DFT results

HSE06+D3 gives monoclinic ordered Ta$_{0.5}$Nb$_{0.5}$OI$_{2}$ in Cm (remark: doubtful: the cell and its end members may not have kept one structure) a mixing energy relative to TaOI$_{2}$ and NbOI$_{2}$ in the C2/m structure of -3.507 meV per atom.